{"formula": "Sb2 Se1 Te2", "sg": "P1̄", "xc": "rVV10", "unit cell dimension a [Å]": 4.307, "b [Å]": 11.27, "c-axis lattice parameter [Å]": 11.38}
{"formula": "Pd2 Pt9 Ti1", "sg": "P4/mmm", "case": "In_{Pd} center, 1 out of 4", "xc": "r2SCAN", "unit cell dimension a [Å]": 3.934, "c-axis lattice parameter [Å]": 11.86, "avg. dopant–NN distance (12 neighbors) [Å]": 2.820, "relative variation of the volume per atom [%]": 1.168}
{"formula": "Al1 C1 N1 Nb1", "sg": "P3m1", "case": "Hf_{Nb} center (next to 1 C and 4 N), 1 out of 12", "xc": "HSE06", "substitution energy [eV]": -0.85}
{"formula": "Ta2WMoSe8", "sg": "P3m1", "case": "S substituting for Se (site 1 of 8), 1 in 24", "xc": "optB88-vdW", "DOS near EF (about ±0.4 eV) [states/eV per atom]": 0.357}
{"formula": "Al2 Fe1 Li1 O6", "sg": "C2/m", "case": "(0 1 0) face, 4.2 Å slab", "xc": "r²SCAN+rVV10", "remark": "not the ground state", "CBM depth below vacuum [eV]": 5.36}
{"formula": "Cs3SbTe3", "sg": "R3m", "case": "Pb substituting for Sb, 1 in 4", "xc": "MACE-MPA-0+D3(BJ) (machine-learned potential)", "substitution energy [eV]": 0.15}
{"formula": "Mo1 O8 V1 W2", "sg": "Cmmm", "xc": "PET-OMat-S (machine-learned potential)", "remark": "doubtful: it relaxed to a cell whose proportions differ from the given one's by over 8%", "frequency of the lowest Γ-point optical mode (negative values denote imaginary frequencies) [cm^-1]": 119.9}
{"formula": "Mo2 N4 Ti1 V1", "sg": "P3m1", "case": "Mn_{V} center, 1 out of 4", "xc": "mBEEF", "remark": "doubtful: the cells may differ in a second way, such as a distortion that only some of them made, so their differences needn't come from the stated change", "DOS near EF (about ±0.4 eV) [states/eV per atom]": 0.438}
{"formula": "Ga1 N1 V3", "sg": "Cmcm", "case": "Ga_{V}× center (site 2 of 2), 30-atom supercell, elemental reference states", "xc": "PBEsol", "E_f [eV]": 2.06}
{"formula": "Ru2Ir2CuAl3", "sg": "R-3m", "case": "(10-10) surface, 6.1 Å film", "xc": "SOGGA", "DOS near EF (about ±0.2 eV) [states/eV per atom]": 1.011}
{"formula": "Ag5 Pd4", "sg": "I4/mmm", "xc": "PET-OMAD-S (machine-learned potential)", "formation enthalpy [eV/atom]": -0.02}
{"formula": "C3 Hf2 Nb1", "sg": "P3̄m1", "case": "Sc_{Nb} center, 1 out of 4", "xc": "BEEF-vdW", "DOS near EF (about ±0.4 eV) [states/eV per atom]": 0.204}
{"formula": "Ni2AgSn", "case": "(100) film, about 9 Å thick ({0001} on the underlying hexagonal axes)", "xc": "HSE06", "electron work function [eV]": 4.66}
{"formula": "Ba1 Ca3 O1 Sb2", "sg": "I4mm", "xc": "HLE16", "directionally averaged hole effective mass (harmonic mean) [m0]": 0.378}
{"formula": "Br4 Rb1", "sg": "P1", "case": "Na_{Rb} center (9-fold site), 1 out of 6", "xc": "PBEsol", "substitution energy [eV]": 0.84}
{"formula": "VCr5", "sg": "Cmmm", "case": "(010) surface, 6.0 Å film", "xc": "r2SCAN", "electron work function [eV]": 4.94}
{"formula": "Ca1 Sb1", "sg": "P6̄2m", "case": "V_{Ca}× center (site 2 of 2), Sb-rich environment, 36 atoms per supercell", "xc": "r²SCAN+SOC", "remark": "doubtful: it includes the strain energy of another functional's geometry", "E_f [eV]": 1.57}
{"formula": "ZrMn6AlSn5", "sg": "P-6m2", "xc": "PBEsol+DMFT", "largest long-lived d-shell local moment in the paramagnetic state [Bohr magnetons]": 2.951, "maximum instantaneous local moment of a d shell [Bohr magnetons]": 3.267}
{"formula": "Ga1 La6 Sb2", "sg": "P6̄2m", "case": "(101̄0) face, 14.7 Å slab", "xc": "HISS", "theoretical band gap Eg [eV]": 0.00}
{"formula": "Mo5 Nb1", "sg": "C2/m", "case": "(0 1 0) face, 8.9 Å slab", "xc": "HSE03", "electron work function [eV]": 4.59}
{"formula": "CoGa4Al", "sg": "I4/mcm", "case": "neutral Al-on-Co antisite, 24-atom cell, from the pure elements", "xc": "PBEsol", "E_f [eV]": 1.96}
{"formula": "Ag1 Ca2 Cu3 Ni6", "sg": "Imm2", "xc": "r2SCAN", "formation enthalpy [eV/atom]": -0.05}
{"formula": "Cl3 Fr4 I3 K2", "sg": "P3̄m1", "xc": "r2SCAN", "ρ_calc [g/cc]": 4.250, "mean nearest-neighbour distance [Å]": 3.540, "unit cell dimension a [Å]": 5.075, "c-axis lattice parameter [Å]": 25.53, "mean interatomic distance between iodine and its 6 nearest neighbouring atoms [Å]": 3.772, "mean interatomic distance between chlorine and its 6 nearest neighbouring atoms [Å]": 3.491}
{"formula": "Al1 Sb2 Sr6", "sg": "P6̄2m", "case": "(101̄0) face, 7.5 Å slab", "xc": "BLYP", "remark": "doubtful: it includes the strain energy of another functional's geometry", "surface energy γ [J/m²]": 0.39}